DFT results

At the r2SCAN, of the electrons alone, at long wavelengths level, La<sub>2</sub>AsO<sub>4</sub>(N<sub>3</sub>) (space group P-1, #2) shows a birefringence of 0.183 and a refractive index of 1.880.